| compound | symmetry | system | functional | remark | result |
|---|---|---|---|---|---|
| CH2CHCH(a) → CHCHCH(a) + H(a) on the Mo(110) facet | - | - | r2SCAN+rVV10//rev-vdW-DF2 | not checked against measurements | reaction energy (each species adsorbed separately) -0.51 eV |
| perovskite SrTiO3 with 1 Mg for Ti and 2 Nb for Ti in 4 formula units | - | lowest arrangement found, stress-free, space group P1 | r2SCAN+rVV10 | not checked against measurements | mean bond length of Mg 2.044 Å; shortest bond of Mg 2.030 Å; effective coordination number of Mg 6; largest displacement of Mg from its ideal site 0.02 Å; largest displacement of O from its ideal site 0.28 Å |
| gas-phase dissociative ionization e⁻ + NEtMe2 → (CH3)2NCHCH3⁺ + H + 2 e⁻ | - | parent molecule: ethyldimethylamine | ωB97M-V//ωB97X-D3(BJ) | - | thermochemical threshold energy at 0 K 8.94 eV |
| cubic AlSb | - | Si-on-Sb substitution (Si_Sb) | r2SCAN+rVV10 with HSE06 band edges + a hydrogenic model with r2SCAN's band mass | spin-orbit coupling matters here, and is left out; this method missed its lab check | transition level above valence band (0/-1) 0.06 eV; transition level below conduction band (0/-1) 1.70 eV |
| MoSi2 | I4/mmm | Cu-on-Si substitution (Cu_Si) | r²SCAN | - | Bader charge of Cu -0.18 e; magnetic moment of Cu 0.0 μB; relaxation volume 0.5 Å³; shortest Cu-Si distance 2.50 Å; shortest Cu-Mo distance 2.66 Å |
| scission of the Si–O bond in the borosilicate glass model cluster Si(OH)3-OB(OH)2 by aqueous HF2⁻ | - | associative pathway, 3 additional explicit waters, etchant concentration 1 mol/L | LC-ωPBE-D3(BJ)/SMD//B3LYP-D4 | this method missed its lab check | Gibbs energy of the product complex relative to the separated reactants (25 °C) -4.1 kJ/mol |
| Al adatom on fcc Al(331) | - | larger 135-site slab cell, bulk-terminated surface | GGA-PBEsol | the same calculation in r2SCAN missed its lab check | migration barrier (along [-110]) 0.43 eV |
| the aqueous equilibrium [Cr(H2O)6]²⁺ ⇌ [Cr(OH)(H2O)4]⁺ + H2O + H⁺ | - | - | LC-ωPBE-D3(BJ)/SMD//B3LYP-D4 with no outer waters and a literature proton hydration energy | the same calculation in ωB97M-V/SMD missed its lab check; the method's mean absolute error on like measurements is 4.1 log units | pKa at 25 °C 6.9 |
| amorphous InGaZnO4 (cooled at 270 K/ps) | - | O atom (bonded to 1 In and 2 Ga at 1.86 to 2.34 Å), defect-free, quenched sample 5 | HSE06 on r2SCAN geometries | such values missed their lab check; a learned potential made the glass | quadrupole coupling C_Q of ¹⁷O 4.71 MHz |
| gaseous dibromosilane (SiH2Br2) | - | Br atom (bonded to Si; one of 2 alike), gas phase, single molecule | PBEsol ΔSCF on r2SCAN+rVV10 geometries | - | core-level Br 3d5/2 binding energy (from the vacuum level, calibrated to one measured line) 76.46 eV; core-level Br 3d5/2 binding-energy shift (relative to Br bonded to H in gaseous HBr) -0.90 eV |
| gaseous HfF3⁻ | - | singlet, anion of: hafnium trifluoride | ωB97X-D3(BJ) | - | zero-point energy 0.124 eV |
| hydroxylated monoclinic ZrO2(-111), with 4.5 bridging OH per nm² | - | MoO2Cl2 adsorbed on a full inhibitor layer of butanal (bound by butanal + H* → C4H9O*; 3.0 per nm²), less one molecule per cell,, 1.33 nm² cell | r2SCAN+rVV10 | not checked against measurements | molecular adsorption energy (negative if bound) -2.22 eV |
| polar orthorhombic HfO2 (space group Pca2₁) | - | (011)-oriented film, -1% biaxial strain | GGA-PBEsol | not checked against measurements | lattice constant a 5.176 Å; lattice constant b 5.019 Å; lattice constant c 5.036 Å |
| vacuum-separated Hf0.5Zr0.5O2 (100) slab containing 7 cation layers and constructed from the monoclinic structure (space group P21/c) | - | plane-by-plane Hf/Zr ordering, uncovered surfaces | r2SCAN+rVV10 | the same calculation in HSE06 missed its lab check; the k-mesh can miss a band edge | ionisation energy (from the bulk band edge, face with the higher vacuum level) 7.82 eV; ionisation energy (from the bulk band edge, face with the lower vacuum level) 7.60 eV |
| polar dissociation of an isolated MoClBr3 molecule to MoClBr2⁺ and Br⁻ by electron impact | - | - | PBE0-D3(BJ)//ωB97X-D3(BJ) | not checked against measurements | thermochemical threshold energy at 0 K 8.36 eV |
| organosilicate glass (SiCOH) with 25% of its bridges as Si-CH2-Si (Si32C16O48H32 model) | - | one HCl molecule, bottleneck of one cell, ring = 9 Si + 3 C + 6 O, d(bottleneck center–nearest atom) = 0.81 Å in the unperturbed host, guest–host d_min = 1.61 Å for H···O | rev-vdW-DF2 on r2SCAN+rVV10 geometries | not checked against measurements; the glass is a bond-switching model; the top is approximate, as no saddle converged | barrier to permeation (highest point of the easiest path through the glass, relative to the free gas) 1.07 eV; barrier to diffusion (highest point of the easiest path through the glass, relative to the lowest site) 1.53 eV |